compound	symmetry	case	theory	threshold energy for strong absorption (10 per micrometer) [eV]	reflectivity at 589 nm [%]	real refractive index (589 nm)	extinction coefficient k at 589 nm	real refractive index (193 nm)	extinction coefficient k at 193 nm
TiZr2S5Se	Cm	-0.75% biaxial strain parallel to (001)	HSE06+D3(BJ)	1.894	37.56	3.962	0.871	2.254	1.803